Calculated properties

Task: estimate the HSE06 ΔSCF on r2SCAN+rVV10 geometries result for a surface Zr atom (bonded to 6 O and H; 1.8 Å below the adsorbate-free surface's top heavy atom) beside intact adsorbed SiH2(NEt2)2 on (1̄11)-oriented monoclinic ZrO₂ after surface hydroxylation (4.5 × 10¹⁴ OH/cm² in bridging sites) (at a coverage of 0.75/nm²) (remark: its lab check passed, but had no case like this; a bond of the surface opens; less sure for a transition metal in a compound).
Answer: core-level Zr 3d5/2 binding-energy shift (relative to the substrate's own line) 0.10 eV